DFT results

According to HSE06, AuBaZn2 (#166) has a Debye temperature derived from elastic moduli of 159.3 K. At the PBEsol level, CrZr7 (#65) shows a Debye temperature derived from elastic moduli of 270.0 K. At the PBEsol level, O4Rb2Te (#139) shows a Debye temperature derived from elastic moduli of 339.1 K. According to PBEsol, Ag2O2Zn (#72) has a Debye temperature derived from elastic moduli of 188.7 K. According to HSE06, Ga2W (#63) has a Debye temperature derived from elastic moduli of 419.5 K. At the PBEsol level, AlAsGa2Se3 (#8) shows a Debye temperature derived from elastic moduli of 264.6 K. At the PBEsol level, CsO4Se (#2) shows a Debye temperature derived from elastic moduli of 148.8 K. According to PBEsol, AuBaCu (#187) has a Debye temperature derived from elastic moduli of 174.6 K. According to PBEsol, Ag2S2Sr (#141) has a Debye temperature derived from elastic moduli of 212.0 K. At the PBEsol level, KLaIn2I6 (R3) shows a Debye temperature derived from elastic moduli of 69.29 K. At the PET-OMat-S (machine-learned potential) level, Ca2CuPt3 (#166) shows a Debye temperature derived from elastic moduli of 268.4 K. At the PET-OMat-S (machine-learned potential) level, AgBSSe (#24) shows a Debye temperature derived from elastic moduli of 292.2 K. According to PET-OMAD-S (machine-learned potential), AlInN2 (#26) has a Debye temperature derived from elastic moduli of 525.6 K. At the HSE06 level, In4O8Si (#12) shows a Debye temperature derived from elastic moduli of 359.4 K. According to PBEsol, Ga2SiTe (I-42d) has a Debye temperature derived from elastic moduli of 288.5 K. At the PBEsol level, H6HfK2 (#189) shows a Debye temperature derived from elastic moduli of 359.7 K. According to PBEsol, LaTe2 (#59) has a Debye temperature derived from elastic moduli of 219.5 K. At the PET-MAD-S 1.6 (machine-learned potential) level, Au6CuZn2 (#2) (remark: doubtful) shows a Debye temperature derived from elastic moduli of 151.0 K. According to PBEsol, Li2Be2PAs (P4mm) has a Debye temperature derived from elastic moduli of 526.2 K. At the vdW-DF2 level, Au3Cr (#221) shows a Debye temperature derived from elastic moduli of 161.1 K. At the PET-OMAD-S (machine-learned potential) level, Al3GaN4 (#8) shows a Debye temperature derived from elastic moduli of 787.2 K. At the PBEsol level, MgSr2Te3 (#164) shows a Debye temperature derived from elastic moduli of 216.3 K. According to PET-OMAD-S (machine-learned potential), Ga5Sc4Si3 (#8) has a Debye temperature derived from elastic moduli of 349.0 K. At the GFN1-xTB (tight binding) level, Al3As5Ga2 (#8) shows a Debye temperature derived from elastic moduli of 302.3 K. According to PBEsol, AuCu2Sn (#38) has a Debye temperature derived from elastic moduli of 190.7 K. At the PET-OMAD-S (machine-learned potential) level, Nb4S3Se (#187) shows a Debye temperature derived from elastic moduli of 422.0 K. At the rVV10 level, OS2Y2 (#36) shows a Debye temperature derived from elastic moduli of 387.8 K. At the PBEsol level, Al2BGaSb4 (#25) shows a Debye temperature derived from elastic moduli of 290.8 K. At the PBEsol level, InSb2O4Br (P4/mmm) shows a Debye temperature derived from elastic moduli of 330.0 K. According to PBEsol, SrHfP2O8 (C2/m) has a Debye temperature derived from elastic moduli of 415.2 K. At the HSE06 level, TiPt4 (I4/m) shows a Debye temperature derived from elastic moduli of 286.0 K. According to r2SCAN, AuPSr (#187) has a Debye temperature derived from elastic moduli of 265.9 K.